First-principles data

* WNbAl10 (space group No. 149), under uniaxial strain of -2% in the [0001] direction: GGA-PBEsol calculated bandgap 0.00 eV
* NaCuH2S2 (space group No. 49): optB88-vdW calculated bandgap 1.74 eV
* cobalt monosilicide (space group No. 225): revPBE V/N 12.8 Å3/atom
* Ba2ZrTiO6 (space group P4/mmm), at 8 GPa: GGA-PBEsol harmonic average of the effective mass of holes over crystal directions 1.192 m0